Simulation summary

| Crystal | Symmetry | Method | Remark | Formation energy [eV atom⁻¹] |
|---|---|---|---|---|
| PdAsS | P213 | PBEsol | - | -0.43 |
| monoclinic Al3Ga3S6SeTe2 | Cm | PET-OMat-S (machine-learned potential) | - | -0.71 |
| Cu4MnHgGe2Te8 | Amm2 | GAM | doubtful: it includes the strain energy of another functional's geometry | -0.03 |
| monoclinic BiO2S3SbSr2 | Cm | MACE-MPA-0 (machine-learned potential) | - | -1.61 |
| monoclinic NbS6Se2Sn2V | Cm | PET-OMat-S (machine-learned potential) | - | -0.57 |
| RbZnP | P-6m2 | LDA | doubtful: it includes the strain energy of another functional's geometry | -0.43 |
| orthorhombic Au4Pd3Y | Immm | r2SCAN | - | -0.50 |
| rhombohedral Al5AsP3Sb | R3m | r2SCAN+rVV10 | doubtful: it includes the strain energy of another functional's geometry | -0.55 |
| hexagonal In2IrMg4Pd | P-6m2 | OFR2 | doubtful: it includes the strain energy of another functional's geometry | -0.38 |
| Au3InSb2 | I4/mmm | BEEF-vdW | doubtful: it includes the strain energy of another functional's geometry | -0.04 |
| SrMgAl4 | P6/mmm | PET-MAD-S 1.6 (machine-learned potential) | - | -0.16 |
| tetragonal BeHg3Te4 | I-42m | HSE06 | - | -0.31 |
| hexagonal AsHfSbZr | P-6m2 | r2SCAN | - | -1.04 |
| monoclinic HfN2TiZr | Cm | r2SCAN+rVV10 | doubtful: it includes the strain energy of another functional's geometry | -1.74 |
| tetragonal AuCo8 | I4/mmm | MACE-MPA-0 (machine-learned potential) | - | 0.09 |
| tetragonal CuGa2Ru | P4/mmm | SevenNet-l3i5 (machine-learned potential) | doubtful: it relaxed to a cell whose proportions differ from the given one's by over 8% | -0.16 |
| trigonal F6Rb2Rh | P-3m1 | HSE06 | doubtful: it includes the strain energy of another functional's geometry | -2.35 |
| monoclinic Ge4PtRu3Zr4 | Pm | PBEsol | - | -0.85 |
| BaCaRu2O6 | Pmn21 | SevenNet-0 (machine-learned potential) | - | -1.76 |
| orthorhombic AuCu7Pt | Imm2 | r2SCAN | - | -0.06 |
| ZrMo2Se4Te2 | Cm | r2SCAN+D3(BJ) | - | -0.73 |
| monoclinic C2Hf3N2Zr | C2/m | PBEsol | - | -1.49 |
| tetragonal Al4Ge2RhY2 | I4/mmm | r2SCAN+rVV10 | - | -0.84 |
| rhombohedral AgBi6Pt | R-3 | PET-MAD-S 1.6 (machine-learned potential) | doubtful: it relaxed to a cell whose proportions differ from the given one's by over 8% | 0.02 |